Calculated properties

## Fe₆CaAs₄ [No. 187]
r²SCAN results
bulk modulus B: 82 GPa

## CaZnZr2N4 [Cmcm]
r²SCAN results
average Bader volume per Ca atom: 12.4 Å^3
average Bader volume per Zn atom: 9.6 Å^3
average Bader volume per Zr atom: 10.8 Å^3
average Bader volume per N atom: 14.6 Å^3